First-principles data

NiCu2Al3 (space group P-3m1), temperature: 1000; PET-MAD; CTE anisotropy Δα (max − min over a, b and c) between 300 K and 1000 K, from MD using a universal MLIP: 0.2 ppm/°C